Calculated properties

DFT (LDA) predicts that Ga_Sc⁰ in orthorhombic GaNi₄Sc (space group Cmmm) (36-atom cell) has a density of states within about 0.4 eV of the Fermi level of 0.723 states/eV per atom.
HSE03 gives Sr6ZnBi2 (space group P31m) a density of states within about 0.4 eV of the Fermi level of 0.625 states/eV per atom.
DFT-r2SCAN gives O substituting for N in Hf4BN2 (space group Cmcm) (1 in 12) a density of states within about 0.4 eV of the Fermi level of 0.323 states/eV per atom.
DFT-r2SCAN gives Pd_Pt in cubic AlCuPtIr (space group F-43m) (1 in 8) a density of states within about 0.4 eV of the Fermi level of 0.379 states/eV per atom.